First-principles data

Crystal  Symmetry  System  Theory  Remark  ΔE_sub [eV]
Nb2CN  Pm  W_{Nb} (site 5 of 8), 1 out of 16  DFT (r2SCAN)  doubtful: the cells may differ in a second way, such as a distortion that only some of them made, so their differences needn't come from the stated change  1.91
Ge3Si5  Pmm2  Sb substituting for Ge (site 1 of 3), 1 in 12  PET-OMAD-S (machine-learned potential)  -  0.83
In2YAlN4  Pm  Pb_{Y}, 1 out of 4  DFT (r2SCAN)  doubtful: it includes the strain energy of another functional's geometry  5.27
SiGe  P3m1  As substituting for Ge, 1 in 18  DFT-PBEsol  doubtful  0.37
ordered In0.2Ga0.8N  I-4  C_{N} (next to 4 Ga), 1 out of 15  DFT-PBEsol  doubtful  3.59
Ga4Al3As7  P1  Te_{As} (site 6 of 7), 1 out of 14  PET-OMat-S (machine-learned potential)  -  0.50
beta-bismuth monoiodide  C2/m  S_{I} (site 2 of 2), 1 out of 12  r2SCAN+D3(BJ)-ATM  doubtful: it includes the strain energy of another functional's geometry  0.95
YRh3B  R-3m  Hf substituting for Y, 1 in 7  LAK  doubtful: it includes the strain energy of another functional's geometry  -0.16
CoNi2Si6  P-3m1  Cu_{Co}, 1 out of 4  PET-OMat-S (machine-learned potential)  -  2.03
ordered Sn0.25Si0.25Ge0.5  P3m1  B_{Si} (site 3 of 3), 1 out of 9  DFT-PBE  -  1.25
Bi2InSbS2Te4  -  Pb_{Bi} (site 2 of 2) in a sheet, 1 out of 4  DFT-PBEsol  -  0.49
In2GaAs3  I-4m2  P_{As} (next to 2 Ga and 2 In), 1 out of 15  DFT-PBEsol  -  -0.02